{"formula": "ErScNi", "sg": "Pnma", "xc": "r²SCAN", "remark": "4f moments left out", "total magnetic moment per atom [Bohr magnetons per atom]": 0.00}
{"formula": "KLiSiAs2", "sg": "Fddd", "case": "(103)-oriented surface", "xc": "r²SCAN", "surface energy σ [J/m^2]": 0.34}
{"formula": "Na2Y4SnSe2S6", "sg": "C2/m", "xc": "r²SCAN", "mean atomic volume [Å3/atom]": 24.9}
{"formula": "Sc3Pt", "sg": "P63/mmc", "case": "(10-10)-oriented surface", "xc": "r²SCAN", "remark": "perhaps lowered by a distortion", "surface energy σ [J/m^2]": 1.23}
{"formula": "Ti3SnO", "sg": "Pm-3m", "case": "(310)-oriented surface", "xc": "r²SCAN+rVV10", "vacuum work function [eV]": 3.66}
{"formula": "ordered Ga0.5Al0.5N", "sg": "P3m1", "xc": "r²SCAN+rVV10", "mean atomic volume [Å3/atom]": 10.8}
{"formula": "Li2HoYTe4", "sg": "P3m1", "xc": "r²SCAN+rVV10", "mean atomic volume [Å3/atom]": 30.7}
{"formula": "Zr3Ti6SbO20", "sg": "P1", "xc": "r²SCAN", "formation energy from the elements [eV atom⁻¹]": -3.25}
{"formula": "Sc2ON", "sg": "I41/amd", "case": "(105)-oriented surface", "xc": "r²SCAN", "surface energy σ [J/m^2]": 1.83}
{"formula": "NbWB", "sg": "Cmcm", "case": "(001)-oriented surface", "xc": "r²SCAN", "vacuum work function [eV]": 3.82}
{"formula": "Nb4V12Au8C11", "sg": "P3m1", "xc": "r²SCAN", "total magnetic moment per atom [Bohr magnetons per atom]": 0.00}
{"formula": "LiPt8Cu15", "sg": "Fmmm", "case": "(113)-oriented surface", "xc": "r²SCAN", "r2SCAN molecular adsorption energy of H2O [eV]": -0.62}
{"formula": "VFe3B4", "sg": "Pmmn", "xc": "r²SCAN", "remark": "the magnetic order is undecided", "maximum local magnetic moment [μB]": 2.06, "μ_0M_s [T]": 1.05, "spin polarization ratio at the Fermi energy (absolute value) [%]": 36, "energy advantage of parallel spin alignment over the best alternative arrangement [meV per magnetic atom]": 0.0}
{"formula": "LaSi2", "sg": "P4332", "observed": "LaSi2 (β): density = 5.1 g/cm³ (X-ray)", "xc": "r²SCAN", "theoretical density [g/cm³]": 4.86, "energy above the convex hull of competing phases [meV/atom]": 205, "atomization energy per atom [eV atom⁻¹]": 4.92, "N(EF) [per eV per atom]": 0.80}
{"formula": "Mg6CdO7", "sg": "R-3m", "xc": "r²SCAN", "formation energy from the elements [eV atom⁻¹]": -2.70}
{"formula": "NaBH4", "sg": "P42/nmc", "case": "(110)-oriented surface", "xc": "HSE06, as a correction to r²SCAN+rVV10", "ionization energy I from DFT-HSE06 [eV]": 7.84, "electron affinity χ calculated with HSE06 [eV]": 0.25}
{"formula": "Li2BaMg2SiTe2", "sg": "R-3m", "xc": "r²SCAN", "theoretical density [g/cm³]": 3.68, "energy above the convex hull of competing phases [meV/atom]": 71, "atomization energy per atom [eV atom⁻¹]": 3.21}
{"formula": "iseite (Mn2Mo3O8)", "xc": "HSE06", "total magnetic moment per atom [Bohr magnetons per atom]": 0.00}
{"formula": "Ti4Sb7Se17", "sg": "P-1", "xc": "r²SCAN+D4", "formation energy from the elements [eV atom⁻¹]": -0.66}
{"formula": "KGa2RuO6", "sg": "Cmcm", "xc": "r²SCAN+rVV10", "total magnetic moment per atom [Bohr magnetons per atom]": 0.00}
{"formula": "Bi12MnGa11O48", "sg": "Cmmm", "xc": "HSE06", "mean atomic volume [Å3/atom]": 11.7}
{"formula": "Y2CuAl", "sg": "Amm2", "case": "(001)-oriented surface", "xc": "r²SCAN", "surface energy σ [J/m^2]": 0.90}
{"formula": "AgS2", "sg": "Pnnm", "xc": "r²SCAN+rVV10", "formation energy from the elements [eV atom⁻¹]": -0.09}
{"formula": "full-Heusler Fe2TaAl", "xc": "RPA on RPBE's orbitals, for r²SCAN's lowest face", "RPA surface energy [J/m^2]": 3.07}
{"formula": "K3TeF", "sg": "Pm-3m", "xc": "HSE06", "calculated band gap [eV]": 3.48}
{"formula": "TaGaAl2", "sg": "I4/mmm", "xc": "r²SCAN", "mean atomic volume [Å3/atom]": 15.6}
{"formula": "TlZnScSe3", "sg": "R3m", "xc": "r²SCAN", "theoretical density [g/cm³]": 6.06, "energy above the convex hull of competing phases [meV/atom]": 23, "atomization energy per atom [eV atom⁻¹]": 3.76}
{"formula": "tetragonal Mo5Si3", "case": "(321)-oriented surface", "xc": "r²SCAN", "surface energy σ [J/m^2]": 2.57}
{"formula": "Li4Sr2LuAlSiN6", "sg": "Cm", "case": "(20-1)-oriented surface", "xc": "r²SCAN", "remark": "may be polar", "surface energy σ [J/m^2]": 0.97}
{"formula": "NiZr4Te8", "sg": "P-3m1", "xc": "r²SCAN", "total magnetic moment per atom [Bohr magnetons per atom]": 0.00}
{"formula": "Rb2B3C13", "sg": "P6/mmm", "xc": "r²SCAN", "mean atomic volume [Å3/atom]": 14.3}
{"formula": "Cd2Al4Cr6Te15", "sg": "P31m", "xc": "r²SCAN+rVV10", "remark": "the magnetic order is undecided", "maximum local magnetic moment [μB]": 3.60, "μ_0M_s [T]": 0.33, "spin polarization ratio at the Fermi energy (absolute value) [%]": 100, "energy advantage of parallel spin alignment over the best alternative arrangement [meV per magnetic atom]": 0.0}